Task: estimate the BEEF-vdW result for Nb2PtAl3 (Cmmm) (+2% biaxial strain in the (001) plane).
Answer: density of states within about 0.2 eV of the Fermi energy 0.428 states/eV per atom, energy difference ΔE with respect to the unstrained lattice 9.340 meV per atom and mean in-plane stress (negative in compression) 4.154 GPa